First-principles data

Compound, Space group, System, Functional, Remark, Result
scandium-doped tetragonal HfO2 (space group P42/nmc) with Sc on 6.25% of its cation sites and compensating vacancies on 1.56% of its O sites, -, "ε_xx = ε_yy = 0% referred to the polar phase's (111) plane, this phase's own lowest-energy orientation, one SQS realization, Hf30Sc2O63", r2SCAN+rVV10, "the tetragonal cell is distorted, and is tetragonal only on average", mean Z* of Sc 3.87 e; mean Z* of Hf 5.19 e; mean Z* of O -2.59 e
AlCl3(a) → AlCl2(a) + Cl(a) on the Al-terminated (110) face of Al3Ti, -, -, harmonic transition-state theory on RPBE//rev-vdW-DF2, -, "log10 of the forward rate coefficient in s⁻¹ at 200 °C 10.2; log10 of the forward rate coefficient in s⁻¹ at 300 °C 10.7; log10 of the forward rate coefficient in s⁻¹ at 400 °C 11.0; log10 k_b (s⁻¹ per site, unit coverages) at 300 °C 11.2; log10 of the reactive sticking coefficient at 300 °C 0.0"
saddle point for the gas-phase ZrF4 + SiH2Cl2 → ZrClF3 + SiH2ClF ligand-exchange reaction, -, S = 0 pathway, ωB97X-D3(BJ), -, Zr···F separation in the bond undergoing cleavage 2.17 Å; Mayer bond order of the breaking Zr–F bond 0.33; Si···Cl separation in the bond undergoing cleavage 2.41 Å; Mayer bond order of the breaking Si–Cl bond 0.57; incipient Zr–Cl bond distance 2.51 Å; Mayer bond order of the forming Zr-Cl bond 0.60
"Si(111):H with one H on every top-layer Si atom, plus 1.7 adsorbed H per nm²", -, "removal of one surface atom as SiH(g), 1.15 nm² slab cell", HSE06//r2SCAN+rVV10, "not checked against measurements; a rebuilt layer, which a real surface needn't reach; an upper bound", "ΔE_rem (minimum over sites found, any ligands supplied by the surface) 6.95 eV"
bare amorphous HfO2, -, "RuO4 adsorbed, 1.19 nm² cell", r2SCAN+rVV10, one patch of a glass that a learned potential made, "molecular adsorption energy, E(surface + molecule) − E(surface) − E(molecule) -1.51 eV"
Cu, Fm-3m, Sc_Cu at the (111) extrinsic stacking fault, PBEsol on r2SCAN geometries, not checked against measurements, "ΔE_seg (site adjacent to the fault plane, nearest position, negative = segregation favored) -0.048 eV"
Al3Sc, Pm-3m, "La migration by the vacancy mechanism, on Al's site, paired with a vacancy of Al", r²SCAN, not checked against measurements; activation energies built on it missed their lab check, "3D migration barrier 2.33 eV; highest saddle-point energy for solute jumps, relative to the most stable solute–vacancy pair 2.33 eV"
amorphous TiO2 with 4.1 OH sites per square nanometer on which Ru(PhEt)(Et-chd) has chemisorbed by Ru-O bond formation and H transfer from surface O-H to the Et-chd ligand, -, "reaction Ru(PhEt)(Et-chd·H)* + H2 → RuH(PhEt)* + Et-chd·H2, A = 1.46 nm², P = 10 Pa", transition-state theory on r2SCAN+rVV10, not checked against measurements; a higher saddle may lie on the way; a lower path may exist; one patch of a glass that a learned potential made; the precursor's own reaction is doubtful; the saddle may be that of another motion; with estimated vibrations, "log₁₀ of the Arrhenius prefactor for the surface reaction starting from the adsorbed state, in s⁻¹, at 250 °C 11.6; log k (base 10, k in s⁻¹) for the surface reaction from the adsorbed state at 250 °C -1.5"